Q: What does r²SCAN+rVV10 give for a full inhibitor layer of (dimethylamino)trimethylsilane (bound by SiMe3(NMe2) → SiC3H9* + C2H6N*) on W(110), with half a layer of O in threefold hollows (2×1) (1.70 nm² cell, 1.2 molecules per nm²) (remark: sensitive to the site)?
A: The ⟨d(Si–O)⟩ for bonds to the surface is 1.71 Å, the mean Bader charge summed over the atoms of a molecule's largest adsorbed fragment is 0.84 e and the change in surface dipole moment per simulation cell from the uninhibited surface (positive when its positive end faces outward) is 1.38 e Å.

Task: estimate the r²SCAN+rVV10 result for a full inhibitor layer of bis(dimethylamino)dimethylsilane (bound by SiMe2(NMe2)2 + H* → SiC4H12N* + C2H7N) on TiN(111) covered by a complete O layer continuing the N sublattice, with H on one third of the O atoms (A = 1.62 nm², θ = 1.8 molecules nm⁻²) (remark: sensitive to the site; some protons have moved; this layer may not form).
Answer: ⟨d(Si–O)⟩ for bonds to the surface 1.66 Å, mean Bader charge summed over the atoms of a molecule's largest adsorbed fragment 1.39 e and change in surface dipole moment per simulation cell from the uninhibited surface (positive when its positive end faces outward) 1.03 e Å

Q: What does r²SCAN+rVV10 give for an inhibitor layer of chlorotrimethylsilane (bound by SiMe3Cl + H* → SiC3H9* + HCl) on a-Al₂O₃ with a surface OH coverage of 7.2 per nm² (A = 1.11 nm², θ = 0.9 molecules nm⁻²) (remark: one patch of a glass that a learned potential made; the slab has a lower form)?
A: The ⟨d(Si–O)⟩ for bonds to the surface is 1.62 Å, the mean Bader charge summed over the atoms of a molecule's largest adsorbed fragment is 0.83 e and the change in surface dipole moment per simulation cell from the uninhibited surface (positive when its positive end faces outward) is -0.02 e Å.

Q: What does r²SCAN+rVV10 give for an inhibitor layer of (dimethylamino)dimethyl(octyl)silane (bound by SiMe2(nOct)(NMe2) + H* → SiC10H23* + C2H7N) on a-SiO₂ with a surface OH coverage of 4.1 per nm² (A = 1.45 nm², θ = 0.7 molecules nm⁻²) (remark: one patch of a glass that a learned potential made; the slab has a lower form)?
A: The ⟨d(Si–O)⟩ for bonds to the surface is 1.67 Å, the mean Bader charge summed over the atoms of a molecule's largest adsorbed fragment is 0.90 e and the change in surface dipole moment per simulation cell from the uninhibited surface (positive when its positive end faces outward) is 0.10 e Å.

Q: What does r²SCAN+rVV10 give for an inhibitor layer of (dimethylamino)trimethylsilane (bound by SiMe3(NMe2) + H* → SiC3H9* + C2H7N) on a-Ta₂O₅ with a surface OH coverage of 4.7 per nm² (A = 1.27 nm², θ = 0.8 molecules nm⁻²) (remark: one patch of a glass that a learned potential made; the slab has a lower form)?
A: The ⟨d(Si–O)⟩ for bonds to the surface is 1.68 Å, the mean Bader charge summed over the atoms of a molecule's largest adsorbed fragment is 0.87 e and the change in surface dipole moment per simulation cell from the uninhibited surface (positive when its positive end faces outward) is 0.07 e Å.

Task: estimate the r²SCAN+rVV10 result for a full inhibitor layer of bis(dimethylamino)dimethylsilane (bound by SiMe2(NMe2)2 + H* → SiC4H12N* + C2H7N) on a-HfO₂ with a surface OH coverage of 6.7 per nm² (A = 1.19 nm², θ = 1.7 molecules nm⁻²) (remark: one patch of a glass that a learned potential made; sensitive to the site; the full layer is bonded otherwise than a lone molecule).
Answer: ⟨d(Si–O)⟩ for bonds to the surface 1.63 Å, mean Bader charge summed over the atoms of a molecule's largest adsorbed fragment 0.88 e and change in surface dipole moment per simulation cell from the uninhibited surface (positive when its positive end faces outward) 0.23 e Å

Q: What does r²SCAN+rVV10 give for a full inhibitor layer of (dimethylamino)trimethylsilane (bound by SiMe3(NMe2) → SiC3H9* + C2H6N*) on Mo(110)-(2×1)-O (0.5 ML, threefold hollow sites) (A = 1.82 nm², θ = 1.1 molecules nm⁻²) (remark: sensitive to the site)?
A: The ⟨d(Si–O)⟩ for bonds to the surface is 1.70 Å, the mean Bader charge summed over the atoms of a molecule's largest adsorbed fragment is 0.84 e and the change in surface dipole moment per simulation cell from the uninhibited surface (positive when its positive end faces outward) is 1.41 e Å.

Task: estimate the r²SCAN+rVV10 result for an inhibitor layer of (dimethylamino)trimethylsilane (bound by SiMe3(NMe2) + H* → SiC3H9* + C2H7N) on amorphous MoO₃, OH coverage 4.1 nm⁻² (native MoOx model) (A = 1.46 nm², θ = 0.7 molecules nm⁻²) (remark: one patch of a glass that a learned potential made).
Answer: ⟨d(Si–O)⟩ for bonds to the surface 1.71 Å, mean Bader charge summed over the atoms of a molecule's largest adsorbed fragment 0.93 e and change in surface dipole moment per simulation cell from the uninhibited surface (positive when its positive end faces outward) 0.45 e Å